{"compound": "CO adsorbed on Ge(111), with one Cl on each top Ge atom", "system": "coverage 0.80 per nm², intact", "method": "r2SCAN+rVV10", "remark": "not checked against measurements", "adsorption energy (negative if bound) [eV]": -0.09}
{"compound": "1,3-cyclohexadiene on Mo(110) at a precoverage of 1.7×10¹⁴ C6H6 cm⁻²", "system": "1.75 nm² cell, chd: 1,3-cyclohexadiene", "method": "r2SCAN+rVV10//rev-vdW-DF2", "remark": "the same calculation in rev-vdW-DF2 missed its lab check on clean surfaces", "adsorption energy E_ads (negative = bound) [eV]": -2.85}
{"compound": "AlMe2(OiPr) adsorbed on amorphous Al2O3 with 7.2 F per nm²", "system": "coverage 0.90 × 10¹⁴ cm⁻², molecular state", "method": "r2SCAN+rVV10", "remark": "not checked against measurements; one small patch, and a learned potential made the glass; counts from the monomer, though the vapour can be largely dimers; the surface is metastable, as it has a lower form; a bond of the surface opens", "adsorption energy (negative if bound) [eV]": -2.81}
{"compound": "O3 on the bare (11-20) face of 4H-SiC", "system": "coverage 0.93 × 10¹⁴ cm⁻², molecular state", "method": "RPBE-D3//r2SCAN+rVV10", "remark": "the same calculation in r2SCAN+rVV10 missed its lab check; at best metastable, as a reacted form is lower in r2SCAN+rVV10", "adsorption energy (negative if bound) [eV]": -3.77}